Simulation summary

Within r²SCAN+rVV10, the band of the antisymmetric deformation of GeH3 bonded to Ge (2 modes per cell) at the reacting site after the step GeH4(g) → GeH3* + H* (at the two atoms of one dimer (bare Si and bare Ge)) on H/Si(001)-(2×1) (fully covered apart from the reacting sites) (slab model with a cell area of 2.4 nm²) (remark: not checked against measurements; this method's intensities are noisy on Si and Ge, and weak ones by twofold or more; the product may have lower forms) is found to have an IR intensity per cell from the dynamic dipole normal to the surface of 3.0 km/mol.

The band of the rock of SH2 bonded to Zn (mixed with the bend of SH bonded to Zn; the lower in wavenumber of 2 such; 3 modes per cell) on zincblende ZnS(110) surface with one H₂S adsorbed per surface Zn atom and 1/3 of the molecules dissociated to SH + H (slab model with a cell area of 1.2 nm²) was studied in PBEsol (remark: not checked against measurements), where its IR intensity per cell from the dynamic dipole normal to the surface equals 1.8 km/mol.

Within PBEsol, the band of the Si-F stretch of F bonded to Si (the lower in wavenumber of 2 such; 4 modes per cell) on amorphous Si3N4 with 4.3 F and 4.3 NH per nm² (slab model with a cell area of 1.2 nm²) (remark: not checked against measurements; one small patch, and a learned potential made the glass; less sure, as it couples to atoms that were held) is found to have an IR intensity per cell from the dynamic dipole normal to the surface of 51 km/mol.

The band of the O-H stretch of OH bonded to Hf and Si (one mode per cell) at the reacting site before the step Hf-O-H* + SiCl4 → Hf-O-SiCl3* + HCl (earlier: HfCl4 binds at O-H and loses Cl as HCl, then H2O replaces the grafted group's Cl with OH, releasing HCl (three times)) on α-cristobalite SiO₂(101) surface with 4.9 single silanol groups per nm² (slab model with a cell area of 1.6 nm²) was studied in r²SCAN+rVV10 (remark: not checked against measurements), where its IR intensity per cell from the dynamic dipole normal to the surface equals 14 km/mol.

Within rev-vdW-DF2, the band of the bend of OH bonded to two Al and Hf (mixed with the bend of OH bonded to two Al; the 2nd highest in wavenumber of 3 such; 2 modes per cell) at the reacting site after the step O-H* + Hf(OMe)4 → O-Hf(OMe)3* + MeOH on hydroxylated α-Al₂O₃(0001) surface with 15.3 bridging OH groups per nm² (slab model with a cell area of 1.4 nm²) (remark: not checked against measurements; the product may have lower forms) is found to have an IR intensity per cell from the dynamic dipole normal to the surface of 49 km/mol.

The band of the symmetric N-H stretch of weakly hydrogen-bonded NH2 bonded to Al (6 modes per cell) at the reacting site before the step N-H* + HfCl4 → N-HfCl3* + HCl on (101̄0) surface of AlN with one NH₂ group bonded to each outermost aluminum and one hydrogen atom to each outermost nitrogen (slab model with a cell area of 0.9 nm²) was studied in HSE06-D3(BJ) (remark: not checked against measurements), where its IR intensity per cell from the dynamic dipole normal to the surface equals 3.9 km/mol.

Within PBEsol, the band of the Si-O stretch of O bonded to two In and Si (one mode per cell) at the reacting site after the step O-H* + SiMe3(NMe2) → O-SiMe3* + HNMe2 on hydroxylated (111) facet of bixbyite-structured In₂O₃ with 3.4 bridged OH groups/nm² (slab model with a cell area of 1.8 nm²) (remark: not checked against measurements; the product may have lower forms) is found to have an IR intensity per cell from the dynamic dipole normal to the surface of 180 km/mol.

Within rev-vdW-DF2, the band of the Si-H stretch of SiH bonded to three C (4 modes per cell) at the reacting site after the step Si-H* + MoO2Cl2 → Si-MoO2Cl* + HCl on H-terminated 4H-SiC(0001) (one H per surface Si atom) (slab model with a cell area of 1.0 nm²) (remark: not checked against measurements; the product may have lower forms) is found to have an IR intensity per cell from the dynamic dipole normal to the surface of 22 km/mol.

The band of the bend of OH bonded to Hf and three Mg (the lower in wavenumber of 2 such; one mode per cell) at the reacting site after the step O-H* + HfCl4 → O-HfCl3* + HCl on hydroxylated MgO(111), with 13.1 bridging OH per nm² (slab model with a cell area of 0.9 nm²) was studied in PBEsol (remark: not checked against measurements; the product may have lower forms; rough, from few k-points), where its integrated IR absorption intensity per cell, summed over both in-plane polarisations equals 280 km/mol.

Within rev-vdW-DF2, the band of the bend of SiH bonded to two Cl and Si (the lower in wavenumber of 2 such; one mode per cell) at the reacting site after the step SiH2Cl2(g) → SiHCl2* + H* (at the two atoms of one dimer (bare Si and bare Si)) on clean Si0.25Ge0.75(001)-2×1 (slab model with a cell area of 2.5 nm²) (remark: not checked against measurements; the product may have lower forms) is found to have an IR intensity per cell from the dynamic dipole normal to the surface of 68 km/mol.

Within PBEsol, the band of the antisymmetric Hf-N stretch of N bonded to two C and Hf (mixed with the rock of CH3 bonded to N; 2 modes per cell) at the reacting site after the step Ge-H* + Hf(NMe2)4 → Ge-Hf(NMe2)3* + HNMe2 on (2×1)-reconstructed Ge(100) surface with each dimer atom capped by a single H (slab model with a cell area of 1.3 nm²) (remark: not checked against measurements; the product may have lower forms) is found to have an IR intensity per cell from the dynamic dipole normal to the surface of 0.9 km/mol.